Formula	Space group	System	Functional	Remark	Result	experiment
BaPbZr2O6	Pmm2	under biaxial strain of -1.5% in the (100) plane	DFT-PBE	-	strain-induced change in total energy 6.279 meV per atom; average in-plane stress (σ_xx + σ_yy)/2 (tensile > 0) -4.304 GPa	-
Ti7CN6	R-3m	-	GFN1-xTB (tight binding)	-	cell volume per atom 9.3 Å³ per atom	-
HfSTe	-	two-dimensional crystal, strained +2.25% along both in-plane axes	DFT-r2SCAN	doubtful	electron affinity 5.26 eV	-
NaMnAs	P4/nmm	applied [110]–[001] shear of +2.25%	DFT-PBEsol	-	magnetization M 0.00 Bohr magnetons per atom	-
L10 PtFe	-	-	DFT-PBEsol	-	lowest ω_opt(Γ) (< 0 if imaginary) 167.2 cm-1	-
SnGe	Imm2	+2% uniaxial strain along [010]	DFT-r2SCAN	-	cell volume per atom 29.1 Å³ per atom	-
rhombohedral BaTiO3	R3m	+1.5% biaxial strain in the (0001) plane	DFT-PBE	-	calculated smallest direct gap 2.852 eV	unstrained BaTiO3 (P4mm): smallest direct gap = 3.05 eV (298 K, optical absorption)
pyrite-type ZnSe2	Pa-3	uniaxial [110] strain of -2%	DFT-PBEsol	-	m_h* (harmonic average over directions) 0.340 m_e; strain-induced change in total energy 2.324 meV per atom; uniaxial tensile stress (negative in compression) -1.829 GPa	-
SnSi3C2Ge2	P3m1	-	rVV10	-	N(E) within ~0.2 eV of E_F 0.192 states/eV per atom	-
TiO2(B)	C2/m	+2.4% uniaxial strain along [001]	DFT-PBE	-	conduction-band effective mass 1.80 m_e	unstrained TiO2 (anatase, I41/amd): electron mass = 1 m_e (approximate)
PtNiGe2	P2_1/m	under biaxial strain of +1.5% in the (001) plane	MS2	-	N(E) within ~0.2 eV of E_F 0.318 states/eV per atom	-
Na4BaS2Cl2	P4/mmm	-	DFT-PBEsol	-	m_h* (harmonic average over directions) 1.281 m_e; G_VRH 7.41 GPa; Hill-averaged Young's modulus 20.03 GPa; second-order elastic constant C11 37.84 GPa; second-order elastic constant C12 15.18 GPa	-